First-principles data

Within LC-ωPBE-D3(BJ)/SMD//B3LYP-D4, the aqueous cleavage of the Si-N bond of Si(NH2)-NH at a corner of the cage Si4(NH)6, whose other corners bear H (a cluster model of silicon nitride) by acid hydrolysis with H3O⁺ (explicit solvation by 3 further H2O, 1 mol dm⁻³ etchant, direct mechanism involving no adduct, as an alternative to the lowest route found) (remark: this method missed its lab check; ωB97M-V's Si-N barriers are far below those from measured etch rates) is found to have a Gibbs energy of activation at 25 °C taken as the largest increase from the reactants or any preceding minimum of 25.2 kJ mol⁻¹.
The etch step COF2(g) → COF (on 1 Ga and 1 N) + F (on 1 Ga) (COF2 breaking its C-F bond) on adsorbate-free GaN(10-10) (0.99 nm² supercell) was studied in r²SCAN+rVV10 (remark: the saddle covers only a later part of the step; charges from the smooth valence density), where its partial charge (Bader) on the reacting gallium at the transition state equals 1.64 e, its partial charge (Bader) on the reacting nitrogen at the transition state equals -1.43 e, its partial charge (Bader) on the reacting carbon at the transition state equals 2.08 e and its partial charge (Bader) on the reacting fluorine at the transition state equals -0.63 e.
Within r2SCAN meta-GGA, an O atom (neighbours Ga at 1.87 Å (which has 3 O), In at 2.11 Å (4 O), In at 2.22 Å (4 O); 2.26 Å from the defect) at an O vacancy holding one H (charge +1; as H on metal; the missing O was bonded to 1 In, 1 Ga and 1 Zn; nearest metals Ga at 1.6 Å, Zn at 2.1 Å, In at 2.5 Å, Zn at 3.0 Å and In at 3.6 Å) in low-density amorphous InGaZnO4 (5.24 g/cm³) (remark: not checked against measurements; a learned potential made the glass; without the cell's charged background, about 0.2 eV higher per unit of positive charge; with the core hole its sign may differ) is found to have an initial-state chemical shift of the O 1s binding energy from its mean in the defect-free film of 0.38 eV and a defect-induced initial-state shift in the O 1s binding energy of the same atom of 0.46 eV.
The point defect Sn(Al) in rhombohedral AlF3 was studied in G0W0@r²SCAN + r²SCAN relaxation energies (remark: the host's gap may be too narrow; not converged with the cell's size; not checked against measurements), where its donor level (0/+) above Ev equals 8.26 eV and its acceptor level (-/0) above Ev equals 8.41 eV.